Calculated properties

Crystal & Case & Theory & Remark & Result \\
\hline
the reaction N2H4* → NH2NH* + H* on Ru(0001) precovered with 1.9 acac per nm² & 1.59 nm² cell, acac: acetylacetonate & RPBE//rev-vdW-DF2 & not checked against measurements & ΔE of reaction with adsorbates at infinite separation 0.33 eV \\
bare Mo(110) & reaction [C4H7O]* + MoOCl4 → Cl* + [C4H7O]MoOCl3* at a full inhibitor layer of butanal (bound by butanal → C4H7O* + ½ H2; 5.9 per nm²), 1.54 nm² cell & optB88-vdW//r2SCAN+rVV10 & not checked against measurements & adsorbed-product state energy with respect to the isolated reactants 0.27 eV \\